Computed values

Crystal; System; Theory; Remark; Isotropic static electronic polarizability [Å3]
gaseous Ru(vtms)(CO)3; name: tricarbonyl(vinyltrimethylsilane)ruthenium; ωB97M-V without VV10//ωB97X-D3(BJ); not checked against measurements; 24.7
gaseous Cr(CO)4(N2); name: tetracarbonyl(dinitrogen)chromium; ωB97M-V without VV10//ωB97X-D3(BJ); not checked against measurements; 17.0
gaseous Zr(OMe)4(NCMe); name: (acetonitrile)tetramethoxozirconium; ωB97M-V without VV10//ωB97X-D3(BJ); not checked against measurements; 21.6